{"formula": "zinc-blende ZnSe", "case": "molybdenum on the zinc site", "xc": "DFT (r2SCAN)", "remark": "the spin is unsure; this charge state isn't settled", "μ_Mo in the PAW sphere at defect charge state q = +2 [μB]": 1.70, "μ_Mo in the PAW sphere at defect charge state q = +1 [μB]": 2.41}